DFT results

ordered ZnS0.625Se0.25Te0.125 in P3m1, +1.5% biaxial strain in (0001), no Poisson relaxation
functional: DFT (r2SCAN)
strong-absorption onset (α = 10 μm⁻¹): 3.410 eV
reflectivity at 589 nm: 21.02 %
n(589 nm): 2.692
Im(ñ) at 589 nm: 0.049
n(193 nm): 2.228
Im(ñ) at 193 nm: 2.176

Ni3AgInBi in P-6m2
functional: HISS+SOC
calculated E_g: 0.00 eV

Ni8Zn in I4/mmm, uniaxially strained by -1% along [110]
functional: PET-OMat-S (machine-learned potential)
E_strain: 0.452 meV/atom
axial stress under uniaxial loading (tensile positive): -1.297 GPa

BaCaBiBr in R-3m
functional: DFT (r2SCAN)
K_0: 28 GPa

Mg4Sb2S in I4/mmm
functional: r2SCAN+SOC
conduction-band effective mass: 0.18 m0

Sc3Fe2Cu in P4/mmm
functional: DFT-PBEsol
ΔE_f: -0.17 eV per atom

Lu3NiAl3Ge2 in P-62m, lattice fixed to that of Y3NiAl3Ge2
functional: DFT-PBEsol
average nearest-neighbor distance: 2.683 Å
⟨d⟩ from the Lu site to its 11 NNs: 3.069 Å

ZnWO4 in I41/a
functional: HSE06+BSE
electron–hole binding energy of the lowest direct excitonic state: 0.489 eV
n at 589 nm including e–h interaction: 2.298
measured: ZnWO4 (P2/c): refractive index 2.19 (single crystal, at 633 nm)

Zr2TiPt4Si4 in Immm, uniaxially strained by +2.4% along [010]
functional: r2SCAN+SOC
N(E) within ~0.4 eV of E_F: 0.354 states/eV per atom

ordered Cd0.8Mg0.2Se0.1S0.1Te0.8 in P1
functional: DFT (r2SCAN)
conduction-band effective mass: 0.12 m0

BaLuCuS3 in Cmcm
functional: DFT (r2SCAN)
volume per atom: 22.4 A^3/atom

1T-niobium disulfide in P-3m1, uniaxially strained by -0.5% along [0001]
functional: HSE06+D3(BJ)
N(E) within ~0.2 eV of E_F: 0.466 states/eV per atom
mean carrier speed at the Fermi energy: 6.020 10⁵ m/s

Ca3Zn3Hg in Imm2
functional: r2SCAN+SOC
remark: doubtful: it includes the strain energy of another functional's geometry
ΔE_f: -0.35 eV per atom

Nb2Mn3Pt in P6_3/mmc
functional: PET-OMat-S (machine-learned potential)
remark: without LO-TO splitting
ω_max(Γ): 317 cm-1

V4Mo3Ir in P4/mmm
functional: SevenNet-0 (machine-learned potential)
G_VRH: 39.15 GPa
Hill-averaged Young's modulus: 111.8 GPa
second-order elastic constant C11: 332.0 GPa
second-order elastic constant C12: 218.6 GPa
second-order elastic constant C13: 216.6 GPa
second-order elastic constant C33: 333.5 GPa

FePt2Zn in P4/mmm, +2.4% biaxial strain in (001), no Poisson relaxation
functional: DFT (r2SCAN)
N(E) within ~0.2 eV of E_F: 0.445 states/eV per atom
mean carrier speed at the Fermi energy: 5.615 10⁵ m/s
spin polarisation near the Fermi level: -55.60 %
maximum local spin moment: 3.344 μB
E_strain: 20.96 meV/atom
average in-plane stress (tensile positive): 9.443 GPa

CsKInBi in R3m, under an applied pressure of 1 GPa
functional: hybrid DFT (HSE06)
volume per atom: 41.7 A^3/atom

Ta2W2Ru in I4/mmm
functional: DFT-PBEsol
second-order elastic constant C33: 433.9 GPa
second-order elastic constant C44: 113.4 GPa
Hill-averaged Poisson ratio: 0.336
polycrystalline longitudinal sound velocity: 4.932 km s⁻¹
aggregate shear-wave velocity V_S: 2.450 km s⁻¹
Debye temperature (elastic): 325.1 K

UWB4 in Cmmm, ε_biax = +2% in the (001) plane
functional: AM05+SOC
remark: doubtful
magnetic moment per atom: 0.06 μB per atom

Pd7Al in I4/mmm, +1.6% biaxial strain in the (001) plane
functional: LAK
N(E) within ~0.2 eV of E_F: 1.030 states/eV per atom

CdSbTe2Cl in C2/m
functional: hybrid DFT (HSE06)
calculated E_g^dir: 1.411 eV
G_VRH: 11.15 GPa
Hill-averaged Young's modulus: 28.30 GPa
Hill-averaged Poisson ratio: 0.269
polycrystalline longitudinal sound velocity: 2.559 km s⁻¹
aggregate shear-wave velocity V_S: 1.438 km s⁻¹

ZnMn2CrO6 in R3, ε_biax = -0.75% in the (0001) plane
functional: SOGGA11
magnetic moment per atom: 0.40 μB per atom

Ga3Al4As6Sb in Imm2
functional: hybrid DFT (HSE06)
ΔE_f: -0.51 eV per atom

Be4FeGe in F-43m
functional: optPBE-vdW
volume per atom: 9.1 A^3/atom

carbon dioxide in Pbcn, ε_biax = -0.75% in the (100) plane
functional: rVV10
calculated E_g^dir: 6.265 eV

NbMo2SiC4 in P3m1, P3m1 configuration, 10% heteroatomic pairs
functional: hybrid DFT (HSE06)
remark: doubtful: it includes the strain energy of another functional's geometry
ΔE_f: 0.31 eV per atom

Ca3Re2O7 in I4/mmm
functional: DFT (LDA)
remark: doubtful: it includes the strain energy of another functional's geometry
ΔE_f: -2.50 eV per atom

ordered Cd0.75Zn0.25S0.5Se0.5 in R-3m
functional: DFT-PBEsol
ΔE_f: -0.48 eV per atom

C6H4BClF3AsO2 in C2/c
functional: r2SCAN+D3(BJ)-ATM
remark: without LO-TO splitting
ω_max(Γ): 3701 cm-1

NbZn2Ge in P4/mmm
functional: optB88-vdW
N(E) within ~0.2 eV of E_F: 0.594 states/eV per atom
mean carrier speed at the Fermi energy: 5.217 10⁵ m/s

nickel diselenide in Pbca, lattice fixed to that of PdSe2
functional: BLYP
N(E) within ~0.4 eV of E_F: 0.765 states/eV per atom

Si7C5Ge2 in R3m, at 4 GPa
functional: GFN1-xTB (tight binding)
N(E) within ~0.4 eV of E_F: 0.282 states/eV per atom